Simulation summary

TASK predicts that substitutional Al at a Si dangling-bond site back-bonded to three N atoms near the SiO2/Si3N4 interface (2.0 Å deep in a-Si3N4, measured from interface 1) (remark: one site in one model; shallow levels aren't counted) has a stable charge with the Fermi level at the VBM of amorphous Si3N4 of 0.00 e and a stable charge with the Fermi level at the CBM of amorphous Si3N4 of -3 e.